Crystal, Symmetry, Theory, Permittivity at 633 nm (ε1), Permittivity at 633 nm (ε2)
dhcp yttrium, -, r2SCAN, -1.3, 16
Al2Ga3Zn3, No. 2, r2SCAN, -44, 34
BiZn3Au4Sr2, No. 115, r2SCAN, -13, 18
SnIrRhHf, No. 119, r2SCAN, 9.3, 19
PbAgEr, No. 189, r2SCAN, 10, 21
VFeIrGa, F-43m, r2SCAN, 4.3, 29
Ag2Zn3Al, C2/c, r2SCAN, -27, 19
LaScSb, P4/nmm, r²SCAN+rVV10, 4.2, 11
CuPdRhSc, No. 47, r2SCAN, 17, 30
ZrCu8In3, P3m1, r2SCAN, -16, 23
Ni9GaSb2, P4/mmm, r2SCAN, -14, 23
Zn3Ag2Y, No. 191, r2SCAN, -8.6, 10